Calculated properties

[DFT-PBEsol] BaPb3S4 (space group Cmmm): compression modulus = 56 GPa
[MACE-MPA-0 (machine-learned potential)] FePb2SeTe2 (space group #12): compression modulus = 41 GPa
[PET-OMat-S (machine-learned potential)] MgY2Ni4Ge3 (space group #115): compression modulus = 109 GPa
[EAM (force field)] WTiCo8Al2 (space group #156): compression modulus = 153 GPa
[PET-OMat-S (machine-learned potential)] MgCo2Pd9 (space group I4/mmm): compression modulus = 145 GPa
[PET-OMat-S (machine-learned potential)] Cr2Hf2C3 (space group C2/m): compression modulus = 227 GPa
[hybrid DFT (HSE06)] FeAl6Ge2 (space group #189): compression modulus = 94 GPa
[rVV10] Pd2Te3 (space group #166): compression modulus = 64 GPa
[PET-MAD-S 1.6 (machine-learned potential)] Ti8Ge (space group I4/mmm): compression modulus = 99 GPa
[DFT-PBEsol] Fe3Rh (space group #225): compression modulus = 204 GPa
[optB86b-vdW] Sc2IrCu (space group #225): compression modulus = 134 GPa
[PET-OMat-S (machine-learned potential)] Mn4P3 (space group #12): compression modulus = 134 GPa
[PET-OMat-S (machine-learned potential)] ZrIr2Si (space group #63): compression modulus = 223 GPa
[SevenNet-0 (machine-learned potential)] Sc2GeS4 (space group #227), in the Sc2GeSe4 lattice: compression modulus = 32 GPa
[PET-OMat-S (machine-learned potential)] CsNa2Bi (space group #166): compression modulus = 9 GPa
[r2SCAN+D3(BJ)] NS2 (space group #204): compression modulus = 15 GPa